HfPd3 in Pm-3m; HSEsol (remark: without LO-TO splitting); highest Γ-point phonon frequency 210 cm-1
Ti2Te in P6_3/mmc; MACE-MPA-0 (machine-learned potential); minimum optical phonon frequency ω_min at the Γ point (imaginary modes negative) 65.12 cm-1
RbLi2SbBr6 in R-3; PBE0; calculated band-gap energy 4.38 eV
CuAgO2 in Pmna; PBEsol+DMFT; largest long-lived d-shell local moment in the paramagnetic state 0.354 μB; instantaneous d-shell moment (maximum over sites) 0.842 μB; effective mass enhancement 1.688